Simulation summary

Compound  Case  Method  Remark  E(pre-reaction complex) − E(empty glass) − E(free molecule) [eV]
densified non-crystalline SiO2  reaction Si-O + NH3 → Si-NH2 + H-O of one molecule with one Si-O bond, at one 1.64 Å bond picked for a low transition state, with the attacked Si bonded to 4 O, and the leaving O to 2 Si at an angle of 122° to the bond  r²SCAN+rVV10  not checked against measurements; the glass is a bond-switching model  -0.39
hydrogenated amorphous silicon, with 10% H (modelled as H12Si108)  reaction Si-H + HBr → Si-Br + H2 of one molecule with one Si-H bond, at one 1.49 Å bond picked for a low transition state, with the attacked Si bonded to H at 1.49, Si at 2.37, Si at 2.42 and Si at 2.48 Å, and the leaving H to 1 Si  r²SCAN on r²SCAN+rVV10 geometries  not checked against measurements; a learned potential made the glass; some cells of the glass have a lower form  0.22
glassy SiO_x at x = 1.75 (Si40O70 structural model)  reaction Si-Si + NH3 → Si-NH2 + H-Si of one molecule with one Si-Si bond, at one 2.32 Å bond picked as typical, with the attacked Si bonded to 3 O and 1 Si, and the leaving Si to 2 O and 2 Si at angles of 106°, 106° and 117° to the bond  r²SCAN on r²SCAN+rVV10 geometries  not checked against measurements; the glass is a bond-switching model; other bonds change too  0.11
amorphous-phase HfSiO4  reaction Si-O + NH3 → Si-NH2 + H-O of one molecule with one Si-O bond, at one 1.59 Å bond picked as typical, with the attacked Si bonded to 4 O, and the leaving O to 1 Si and 1 Hf at an angle of 157° to the bond  rev-vdW-DF2 on r²SCAN+rVV10 geometries  not checked against measurements; a learned potential made the glass; other bonds change too; the search is unsure in glasses with a metal  -1.50
amorphous SiOCN with 11% H (modelled as Si40O40N18C10H14)  reaction Si-C + HCl → Si-Cl + H-C of one molecule with one Si-C bond, at one 1.98 Å bond picked for a low product, with the attacked Si bonded to 2 O, 1 N and 1 C, and the leaving C to 2 H and 2 Si at angles of 97°, 109° and 140° to the bond  r²SCAN+rVV10  not checked against measurements; the glass is a bond-switching model  -0.56
amorphous MgSiO3  reaction Si-O + HBr → Si-Br + H-O of one molecule with one Si-O bond, at one 1.64 Å bond picked for a low transition state, with the attacked Si bonded to 4 O, and the leaving O to 1 Si and 2 Mg at angles of 116° and 134° to the bond  r²SCAN+rVV10  not checked against measurements; a learned potential made the glass; other bonds change too; the search is unsure in glasses with a metal  1.02
amorphous-phase TiO2  reaction Ti-O + CH3OH → Ti-OCH3 + H-O of one molecule with one Ti-O bond, at one 2.08 Å bond picked for a low transition state, with the attacked Ti bonded to 5 O, and the leaving O to 2 Ti at an angle of 143° to the bond  r²SCAN+rVV10  not checked against measurements; a learned potential made the glass; the search is unsure in glasses with a metal  -0.16
organosilicate glass (SiCOH) with CH2 as a quarter of its bridges (modelled as Si32C16O48H32)  reaction Si-C + H2S → Si-SH + H-C of one molecule with one Si-C bond, at one 1.85 Å bond picked as typical, with the attacked Si bonded to 2 O and 2 C, and the leaving C to 2 H and 2 Si at angles of 110°, 110° and 111° to the bond  r²SCAN+rVV10  not checked against measurements; the glass is a bond-switching model  -0.59
amorphous-phase GeS2  reaction Ge-S + H2 → Ge-H + H-S of one molecule with one Ge-S bond, at one 2.26 Å bond picked as typical, with the attacked Ge bonded to 4 S, and the leaving S to 2 Ge at an angle of 83° to the bond  PBE0-D3(BJ) on r²SCAN+rVV10 geometries  not checked against measurements; a learned potential made the glass  -0.08
amorphous-phase La2Si2O7  reaction Si-O + NH3 → Si-NH2 + H-O of one molecule with one Si-O bond, at one 1.71 Å bond picked as typical, with the attacked Si bonded to 4 O, and the leaving O to 2 Si and 1 La at angles of 88° and 127° to the bond  rev-vdW-DF2 on r²SCAN+rVV10 geometries  not checked against measurements; a learned potential made the glass; other bonds change too; the search is unsure in glasses with a metal; includes a lasting rearrangement of the glass  0.64
amorphous-phase InGaZnO4  reaction In-O + NH3 → In-NH2 + H-O of one molecule with one In-O bond, at one 2.27 Å bond picked for a low product, with the attacked In bonded to 5 O, and the leaving O to 1 Ga, 2 Zn and 1 In at angles of 90°, 95° and 118° to the bond  PBE0-D3(BJ) on r²SCAN+rVV10 geometries  not checked against measurements; a learned potential made the glass; other bonds change too; the search is unsure in glasses with a metal; includes a lasting rearrangement of the glass  -0.20
H-free a-SiO_xC_y with 9 at.% C (cell composition Si42C10O64)  reaction Si-C + HCl → Si-Cl + H-C of one molecule with one Si-C bond, at one 1.97 Å bond picked for a low transition state, with the attacked Si bonded to 2 O and 2 C, and the leaving C to 4 Si at angles of 84°, 104° and 129° to the bond  rev-vdW-DF2 on r²SCAN+rVV10 geometries  not checked against measurements; the glass is a bond-switching model  -0.28
amorphous ZrO2  reaction Zr-O + CH3OH → Zr-OCH3 + H-O of one molecule with one Zr-O bond, at one 2.02 Å bond picked for a low transition state, with the attacked Zr bonded to 6 O, and the leaving O to 3 Zr at angles of 130° and 132° to the bond  r²SCAN on r²SCAN+rVV10 geometries  not checked against measurements; a learned potential made the glass; other bonds change too; the search is unsure in glasses with a metal  0.86
amorphous-phase Hf2Si2O5N2  reaction Si-O + NH3 → Si-NH2 + H-O of one molecule with one Si-O bond, at one 1.59 Å bond picked as typical, with the attacked Si bonded to 4 O, and the leaving O to 1 Si and 1 Hf at an angle of 129° to the bond  r²SCAN+rVV10  not checked against measurements; a learned potential made the glass; other bonds change too; the search is unsure in glasses with a metal  1.37
borosilicate glass with four B to 15 Si (modelled as Si30B8O72)  reaction B-O + HCl → B-Cl + H-O of one molecule with one B-O bond, at one 1.37 Å bond picked for a low transition state, with the attacked B bonded to 3 O, and the leaving O to 1 B and 1 Si at an angle of 130° to the bond  PBE0-D3(BJ) on r²SCAN+rVV10 geometries  not checked against measurements; the glass is a bond-switching model  -0.47
BPSG with an atomic ratio B:P:Si = 3:2:14 (modeled as Si28B6P4O75)  reaction P-O + H2S → P-SH + H-O of one molecule with one P-O bond, at one 1.57 Å bond picked for a low transition state and for a low product, with the attacked P bonded to 4 O, and the leaving O to 1 P and 1 Si at an angle of 151° to the bond  r²SCAN on r²SCAN+rVV10 geometries  not checked against measurements; the glass is a bond-switching model  0.00
amorphous-phase GeSe2  reaction Ge-Se + HBr → Ge-Br + H-Se of one molecule with one Ge-Se bond, at one 2.39 Å bond picked for a low transition state, with the attacked Ge bonded to 4 Se, and the leaving Se to 2 Ge at an angle of 103° to the bond  r²SCAN+rVV10  not checked against measurements; a learned potential made the glass; counted from a lower form of the glass  -0.33
amorphous LaAlO3  reaction Al-O + CH3OH → Al-OCH3 + H-O of one molecule with one Al-O bond, at one 1.72 Å bond picked for a low transition state, with the attacked Al bonded to 4 O, and the leaving O to 1 Al and 2 La at angles of 103° and 143° to the bond  PBE0-D3(BJ) on r²SCAN+rVV10 geometries  not checked against measurements; a learned potential made the glass; other bonds change too; the search is unsure in glasses with a metal  0.05
amorphous Al3O3N  reaction Al-N + H2 → Al-H + H-N of one molecule with one Al-N bond, at one 2.04 Å bond picked for a low transition state, with the attacked Al bonded to 1 O and 3 N, and the leaving N to 4 Al at angles of 107°, 110° and 112° to the bond  r²SCAN on r²SCAN+rVV10 geometries  not checked against measurements; a learned potential made the glass; the search is unsure in glasses with a metal  0.79
glassy SiO_x at x = 1.5 (Si44O66 structural model)  reaction Si-Si + H2 → Si-H + H-Si of one molecule with one Si-Si bond, at one 2.36 Å bond picked for a low transition state and for a low product, with the attacked Si bonded to 2 O and 2 Si, and the leaving Si to 2 O and 2 Si at angles of 100°, 101° and 108° to the bond  r²SCAN+rVV10  not checked against measurements; the glass is a bond-switching model  0.33
amorphous-phase WO3  reaction W-O + H2S → W-SH + H-O of one molecule with one W-O bond, at one 1.7 Å bond picked for a low product, with the attacked W bonded to 4 O, and the leaving O to 1 W  rev-vdW-DF2 on r²SCAN+rVV10 geometries  not checked against measurements; a learned potential made the glass; other bonds change too; its cells are open ones, with large voids; the search is unsure in glasses with a metal  -0.30
amorphous-phase TiSi2O6  reaction Si-O + H2O → Si-OH + H-O of one molecule with one Si-O bond, at one 1.61 Å bond picked for a low transition state, with the attacked Si bonded to 4 O, and the leaving O to 1 Si and 2 Ti at angles of 111° and 138° to the bond  r²SCAN on r²SCAN+rVV10 geometries  not checked against measurements; a learned potential made the glass; other bonds change too; the search is unsure in glasses with a metal; counted from a lower form of the glass  -0.91
amorphous-phase Zn2SiO4  reaction Zn-O + HF → Zn-F + H-O of one molecule with one Zn-O bond, at one 2.05 Å bond picked as typical, with the attacked Zn bonded to 4 O, and the leaving O to 1 Si and 2 Zn at angles of 104° and 116° to the bond  rev-vdW-DF2 on r²SCAN+rVV10 geometries  not checked against measurements; a learned potential made the glass; the search is unsure in glasses with a metal  -0.11
amorphous-phase As2Se3  reaction As-Se + H2 → As-H + H-Se of one molecule with one As-Se bond, at one 2.44 Å bond picked for a low transition state, with the attacked As bonded to 3 Se, and the leaving Se to 2 As at an angle of 84° to the bond  rev-vdW-DF2 on r²SCAN+rVV10 geometries  not checked against measurements; a learned potential made the glass  0.25